DFT results

At the HSE06 hybrid DFT level, scandium at the silicon position adjacent to boron at the carbon position in 4H-silicon carbide in P6₃mc (in its lowest form at each charge) (remark: the pair may not be bound; not checked against measurements) shows a change in formation energy at a hydrostatic volume change of -1.5% (charge -2, Fermi level at the valence band top) of 321 meV, a change in formation energy at a hydrostatic volume change of +1.5% (charge -2, Fermi level at the valence band top) of -317 meV, a change in formation energy at -2% biaxial strain in the (001) plane (charge -2, Fermi level at the valence band top) of 824 meV, a change in formation energy at +2% biaxial strain in the (001) plane (charge -2, Fermi level at the valence band top) of -1167 meV, a change in formation energy at -1% strain under uniaxial stress along [100] in the most favourable orientation (charge -2, Fermi level at the valence band top) of 55 meV and a change in formation energy at +1% strain under uniaxial stress along [100] in the most favourable orientation (charge -2, Fermi level at the valence band top) of -272 meV.